Calculations on CrWCl6 (P-31m) with r2SCAN+U+rVV10 yield a magnetic moment per atom of 0.00 Bohr magnetons per atom.
With r2SCAN meta-GGA, we obtain for Li₄Pd₂SnSi (P4̄m2) a magnetic moment per atom of 0.00 Bohr magnetons per atom.
Calculations on PtPb2 (Fm-3m) with r2SCAN meta-GGA yield a magnetic moment per atom of 0.00 Bohr magnetons per atom.
Calculations on CaNi₄P₂ (P4₂/mnm) with r2SCAN meta-GGA yield a magnetic moment per atom of 0.00 Bohr magnetons per atom.
With DFT (PBEsol), we obtain for MoCoNi (Pnma) a magnetic moment per atom of 0.00 Bohr magnetons per atom.
Calculations on BaAl₂S₄ (Ama2) with r2SCAN+rVV10 yield a magnetic moment per atom of 0.00 Bohr magnetons per atom.
With DFT (PBE), we obtain for Cs₅KAu₄ (I4/m) a magnetic moment per atom of 0.00 Bohr magnetons per atom.
Calculations on TlAlO2 (Fd-3m) with r2SCAN meta-GGA yield a magnetic moment per atom of 0.00 Bohr magnetons per atom.
With r2SCAN+U, we obtain for LiMnP₂O₇ (C2) a magnetic moment per atom of 0.00 Bohr magnetons per atom.
With HSE06 hybrid DFT, we obtain for LiBiS₂ (R3̄m) a magnetic moment per atom of 0.00 Bohr magnetons per atom.
Calculations on LaMnNi4 (P-6m2) with r2SCAN meta-GGA yield a magnetic moment per atom of 0.83 Bohr magnetons per atom.
With r2SCAN meta-GGA, we obtain for Sc2Mn3Al (P63/mmc) a magnetic moment per atom of 0.00 Bohr magnetons per atom.